[MACE-MPA-0 (machine-learned potential)] HfTa2C2Si (P-3m1), at 2.5 GPa: mean atomic volume = 13.4 A^3/atom